Simulation summary

Within DD-PBE0 on HSE06 geometries, the C(Si)–C(Si) complex in 3C-carborundum (3C polytype, charge +1, spin 1/2, about Cs symmetry, nucleus: C with 1 C at 1.67 Å and 3 Si at 1.92 to 1.93 Å, 2.53 Å from the atom with the most spin) is found to have an isotropic HFCC for ¹³C of 44.8 MHz, an axial component b of the carbon-13 hyperfine tensor (A∥ = a + 2b) of 5.64 MHz and a net spin within the atom's Voronoi cell of 0.053 electrons.